First-principles data

crystal; symmetry; functional; magnetic moment [μ_B/atom]
FeNi5Pt8In2; Fmmm; DFT (PBEsol); 0.51